Calculated properties

magnesium germanium arsenide (MgGeAs2) [I-42d, tetragonal] by r2SCAN meta-GGA => relative mass loss Δm/m0 for the first As removal step 10.1 %